DFT results

According to DFT-PBEsol, the (110) facet of Zn<sub>2</sub>CuTa [P4/mmm] (3.9 Å thick) has a surface energy of 1.83 J/m².

At the DFT-PBEsol level, BiRh<sub>6</sub>Mg<sub>5</sub> [Cmmm] shows a lowest optical phonon at the zone centre (negative if imaginary) of 85.33 cm⁻¹.

At the HISS+SOC level, the (110) facet of Pb<sub>4</sub>SSe<sub>2</sub>Te [P4/mmm] (15.4 Å thick) shows an ionization potential of 4.67 eV.

At the PET-MAD-S 1.6+D3(BJ) (machine-learned potential) level, FrAgSnCl5F [P1] (remark: doubtful: it relaxed to a cell whose proportions differ from the given one's by over 8%) shows a volume of 28.7 Å³ per atom.

According to BEEF-vdW, Se substituting for S in AgPS [Pnma] (1 in 8) (remark: doubtful: it includes the strain energy of another functional's geometry) has a substitution energy of 0.33 eV.

At the vdW-DF-cx level, the (110) facet of Cu<sub>2</sub>NiCo<sub>2</sub> [I4mm] (5.2 Å thick) shows a net moment of 0.84 μB per atom.

According to DFT-HSE06, a (111)-oriented film of MnCs<sub>2</sub>Br<sub>6</sub> (film thickness ~12 Å, plane indexed on the ordered lattice, Rb replacing the outermost Cs atoms) has a largest spin moment on one atom of 3.481 μB.

At the WC level, a substitutional Cs impurity at the K site (Cs<sub>K</sub>) (next to 6 Br) in K<sub>5</sub>HBr<sub>4</sub> [I4/mmm] (1 of 15 replaced) shows a theoretical widest gap near the Fermi level of 2.976 eV and a theoretical gap between filled and empty levels of 2.976 eV.

At the DFT-HSE06 level, AgTaO3 [P4/mbm] shows a theoretical smallest direct gap of 3.218 eV.

At the DFT-HSE06 level, In2Ga2AsSb3 [Amm2] shows an energy of formation of -0.24 eV per atom.

At the OFR2 level, Sc4SiGe3O14 [R-3m] shows an onset of strong absorption (10 per μm) of 4.691 eV, a reflectance at 589 nm of 14.38 %, a refractive index at 589 nm of 2.221, an extinction coefficient at 589 nm of 0.000, a refractive index at 193 nm of 2.383 and an extinction coefficient at 193 nm of 1.194.

According to HSE12s, the (010) facet of Al<sub>5</sub>NiCo<sub>2</sub>Ru<sub>2</sub> [Amm2] (8.1 Å thick) (remark: doubtful: it includes the strain energy of another functional's geometry) has a surface energy of 1.92 J/m².

According to BEEF-vdW, a substitutional Zn impurity at the Sn site (Zn<sub>Sn</sub>) in Sn<sub>3</sub>Y<sub>5</sub> [P6<sub>3</sub>/mcm] (1 of 12 replaced) has a density of states within about 0.4 eV of the Fermi level of 0.765 states/eV per atom.

At the DFT-HSE06 level, a substitutional La impurity at the Nb site (La<sub>Nb</sub>) in AlB2-type niobium diboride (1 of 8 replaced) shows a density of states within about 0.4 eV of the Fermi level of 0.290 states/eV per atom.

According to DFT-r2SCAN, YCuBi2 [P4/nmm] has a lattice constant a of 4.508 Å, a lattice constant c of 9.711 Å, a density of 9.597 g/cm³, a mean distance to the nearest neighbour of 2.977 Å and a shortest distance between two atoms of 2.746 Å.

At the vdW-DF-cx level, W [Pm-3n] shows a density of states within about 0.4 eV of the Fermi level of 0.437 states/eV per atom.

At the MS-B86bl level, a neutral Li interstitial in Ba2Zr3O8 [C2/m] (26-atom cell) (remark: doubtful: the moment doesn't fit the electron count, so bands are partly filled on this k-mesh) shows a net spin moment of the cell of 0.559 μB and a largest spin moment on one atom of 0.124 μB.

At the DFT-PBEsol level, AlRuTi<sub>4</sub>N<sub>2</sub> [P-6m2] shows a density of states within about 0.4 eV of the Fermi level of 0.540 states/eV per atom.

At the GAM level, a substitutional Al impurity at the Ga site (Al<sub>Ga</sub>) in GaRhMg<sub>2</sub> [P6<sub>3</sub>/mmc] (1 of 8 replaced) (remark: doubtful: it includes the strain energy of another functional's geometry) shows a substitution energy of 0.47 eV.

At the HISS+SOC level, BiSbSeTe2 [R-3m] (remark: doubtful: the gap is so narrow that the bands may be crossed or inverted) shows a theoretical smallest direct gap of 0.100 eV.

At the DFT-PBEsol level, the (001) facet of perovskite yttrium orthochromite (10.4 Å thick) (remark: not the ground state) shows an electron affinity of 3.45 eV.

At the r2SCAN+D3(BJ)+SOC level, the (100) facet of SnAlZn<sub>2</sub>Ba [I4mm] (4.6 Å thick) shows a surface energy of 0.91 J/m².

At the DFT-PBEsol level, a neutral Zn-on-Pd antisite defect (Zn<sub>Pd</sub>) in Zn<sub>8</sub>Pd<sub>4</sub>Y [C2/m] (26 atoms per supercell) shows a density of states within about 0.4 eV of the Fermi level of 0.434 states/eV per atom.

At the vdW-DF-cx level, K2AuBr5 [C2/m] (remark: doubtful: it includes the strain energy of another functional's geometry) shows an energy of formation of -1.26 eV per atom.